Calculations on an As vacancy (charge +1; 7.9 Å into the In0.5Ga0.5As from the interface; nearest its centre are In at 2.1 Å, In at 2.1 Å and Ga at 3.0 Å) in a stack of overlayer of Al2O3 on (001)-oriented In0.5Ga0.5As terminated by cations with PBEsol on HSE06 geometries (remark: atoms' shifts narrowly missed their lab check; one small model of the interface; the alloy is an ordered stand-in) yield a mean defect-induced chemical shift of the indium 3d binding energy (initial state, 2 atoms at 2.1 Å from the defect centre) of 0.21 eV, a defect-induced initial-state Ga 2p core-level shift for one atom 3.0 Å from the defect center of 0.57 eV, a defect-induced initial-state Ga 2p core-level shift for one atom 3.1 Å from the defect center of 0.62 eV, a mean defect-induced chemical shift of the arsenic 3d binding energy (initial state, 2 atoms at 3.9 Å from the defect centre) of 0.27 eV, a mean defect-induced chemical shift of the arsenic 3d binding energy (initial state, 3 atoms at 4.0 Å from the defect centre) of 0.35 eV and a defect-induced initial-state As 3d core-level shift for one atom 4.1 Å from the defect center of 0.28 eV.